First-principles data

Calculations on Fe3Ni3O8 (Imm2) (-1.6% uniaxial strain along [001]) with MACE-MPA-0 (machine-learned potential) yield a volume of 10.9 Å³ per atom.